Cs₂Pb₂S₃ (#14); r²SCAN+rVV10; volume: 35.2 Å³ per atom